First-principles data

[RPBE-D3//r2SCAN+rVV10] AlHMe2 adsorbed on bare anatase TiO2(101), molecularly adsorbed at 0.86 per nm² (remark: not checked against measurements; counts from the monomer, though the vapour can be largely dimers): energy of adsorption, negative when adsorption is favorable = -1.69 eV
[RPA@PBEsol//r2SCAN+rVV10] amorphous SiO₂ bearing 4.1 OH per nm², with adsorbed H₂O, molecularly adsorbed at 0.69 per nm² (remark: the same calculation in CCSD(T)-corrected RPA+rSE missed its lab check; one small patch, and a learned potential made the glass; the surface is metastable, as it has a lower form): energy of adsorption, negative when adsorption is favorable = -0.61 eV
[DFT-LDA] P21/c ZrO₂ with 6.25% of the cations replaced by Y, charge-balanced by O vacancies at 1.56% site concentration, polar-phase (111) in-plane lattice, ε∥ = +1%, this phase in its lowest-energy epitaxial orientation, single quasirandom Zr₃₀Y₂O₆₃ supercell (remark: not checked against measurements): shortest pseudocubic lattice parameter = 4.932 Å, median of the three pseudocubic lattice parameters = 5.062 Å, largest of the three pseudocubic cell lengths = 5.280 Å
[r2SCAN+rVV10] Hf(NMe2)4 adsorbed on bare bixbyite In2O3(111), molecularly adsorbed at 0.56 per nm² (remark: not checked against measurements): energy of adsorption, negative when adsorption is favorable = -3.36 eV
[r2SCAN+rVV10] a shorted capacitor of wurtzite GaN (0001) between N-ended NbN(111) electrodes, 8 cation planes thick, rock-salt NbN strained to fit the film, abrupt single-domain model, at the interface that the polarization points away from (remark: not checked against measurements): vertical distance between the outermost film cations and the electrode's surface plane = 2.44 Å, buckling of the interfacial electrode plane = 0.00 Å, Q_Bader/A of the electrode's nearer half = 2.70 e/nm², mean Bader charge q_Bader of the film's outermost N = -1.50 e, largest outward offset of the film's N from its terminal cation layer = 0.64 Å
[transition-state theory on rev-vdW-DF2//r2SCAN+rVV10] amorphous Si3N4 with 4.3 F and 4.3 NH per nm², etch step (*N)3SiF + COF2(g) → (*N)2SiF2 + *N(COF) (COF2 breaking the Si-N back bond), at the Si that starts bonded to F at 1.58, N at 1.73, N at 1.77 and N at 1.80 Å, whose 1.77 Å bond breaks, 1.16 nm² cell (remark: r2SCAN+rVV10 missed its lab check on barriers; its edge-sharing tetrahedra may be unusually reactive; one patch of a glass that a learned potential made; one site of one small amorphous model; the surface is metastable, as it has a lower form): log10 of the reaction rate per free site in s⁻¹ from the gas phase at 1 Torr and 25 °C = -10.1, log10 of the reaction rate per free site in s⁻¹ from the gas phase at 1 Torr and 250 °C = -5.8, log10 of the reaction rate per free site in s⁻¹ from the gas phase at 1 Torr and 600 °C = -3.3, log₁₀ of the surface reaction rate constant k (s⁻¹) from the adsorbed state at 25 °C = -4.2, log₁₀ of the surface reaction rate constant k (s⁻¹) from the adsorbed state at 250 °C = 3.2, log₁₀ of the surface reaction rate constant k (s⁻¹) from the adsorbed state at 600 °C = 7.2
[LC-ωPBE-D3(BJ)/SMD//B3LYP-D4 with no outer waters] aqueous conversion of [Cu(C4H2O4)(H2O)3] (square pyramidal, doublet, ligand bound by 2 carboxyl O) to [Cu(C4H2O4)(H2O)5] (octahedral, doublet, ligand bound by 1 carboxyl O), balanced by liquid water; ligand, in any protonation state: maleate (remark: not checked against measurements): standard free energy change ΔG° at 25 °C = 29.9 kJ/mol
[LAK on r2SCAN geometries] a-In–Ga–Zn–O with cation ratio In:Ga:Zn = 5:1:6, O atom (neighbours In at 2.05 Å (which has 3 O), In at 2.08 Å (5 O), In at 2.22 Å (6 O); 3.63 Å from the defect) at an O vacancy (charge +1; the missing O was bonded to 2 In and 2 Zn; nearest metals In at 2.0 Å, Zn at 2.1 Å, In at 2.2 Å, Zn at 2.6 Å and Ga at 3.6 Å) (remark: a learned potential made the glass; this form is never the stable one in HSE06): s contribution to the local spin moment in the PAW sphere = 0.004 electrons, spin-up minus spin-down p occupancy of the atom's PAW sphere = 0.066 electrons
[rev-vdW-DF2] single indium atom substituted into the iridium lattice 3.8 Å beneath the (100) face (remark: the real surface reconstructs, unlike this one): In z-coordinate relative to the top atoms of the clean slab (positive towards vacuum) = -3.75 Å, deviation of the indium atom from the regular lattice position = 0.02 Å, r(In–nearest Ir) = 2.78 Å, net Bader charge of In = 0.86 e, maximum relaxation distance of any host atom = 0.08 Å
[DFT (PBEsol)] P21/c ZrO₂ with 3.12% of the cations replaced by Zn, charge-balanced by O vacancies at 1.56% site concentration, relaxed lattice parameters and positions (zero stress), one Zr₃₁ZnO₆₃ SQS, no configurational averaging (remark: not checked against measurements): shortest pseudocubic lattice parameter = 5.133 Å, median of the three pseudocubic lattice parameters = 5.200 Å, largest of the three pseudocubic cell lengths = 5.299 Å
[r2SCAN meta-GGA] alpha-alumina (space group R3̄c), C_{O}–C_{Al} center, charge +3, atom: O with 1 C at 1.38 Å and 2 Al at 1.91 to 2.12 Å, 1.4 Å from the defect: QTAIM atomic charge of O in the ground state = -1.41 e, shift in the QTAIM atomic charge of O from its value in the defect-free crystal = 0.26 e
[r2SCAN-D4//ωB97X-D3(BJ)] reaction CFI(g) + e⁻ → CI(g) + F⁻(g) (remark: not checked against measurements): thermochemical threshold at 0 K = 1.67 eV
[B3LYP-D4/C-PCM] aqueous cleavage of the Zn-O bond of Zn(OH)(H2O)2-OZn(OH)(H2O)2 (a cluster model of an oxide of In, Ga, Zn or Sn, such as IGZO or ITO) by NH2OH (by its O), with 3 extra explicit water molecules and 1 M etchant, route where the new group first attaches to the metal (remark: this method missed its lab check; the metal has fewer neighbors than in many solids, so may react far more easily than its film; the metal may hold too few waters; ωB97M-V's barriers on metals are below measured ones; forms with a further bridge, which can be much lower, were left out): free energy rise between the two structures that determine the ωB97M-V barrier (25 °C) = 47.0 kJ/mol
[harmonic transition-state theory on r2SCAN+rVV10//rev-vdW-DF2] reaction cyclo[C(CH2CH3)CH2CHCHCHCH]* → PhEt* + H* on Ru(10-15), PhEt: ethylbenzene (remark: the same calculation in rev-vdW-DF2 missed its lab check on barriers): decadic logarithm of the forward rate coefficient in s⁻¹ at 200 °C = 8.6, decadic logarithm of the forward rate coefficient in s⁻¹ at 300 °C = 9.4, decadic logarithm of the forward rate coefficient in s⁻¹ at 400 °C = 10.0, common logarithm of the rate constant of the back reaction in s⁻¹ per site, at 300 °C and unit coverages = 2.4
[ωB97M-V//PBE0-D3(BJ)] the gas-phase reaction SnCl3(NHEt) → SnCl3(NH2) + C2H4 (remark: not checked against measurements): enthalpy of activation, ΔH‡, at T = 298 K for one step = 300.3 kJ/mol, Gibbs free energy of activation at 298 K and 1 bar (one step) = 298 kJ/mol, Gibbs free energy of activation at 500 K and 1 bar (one step) = 297 kJ/mol, Gibbs free energy of activation at 700 K and 1 bar (one step) = 296 kJ/mol
[ωB97M-V//ωB97X-D3(BJ)] gas-phase dissociation Co(MeCp)(CO)⁻ → Co(MeCp)⁻ + CO (remark: not checked against measurements; spin-contaminated): E_diss at 0 K = 1.97 eV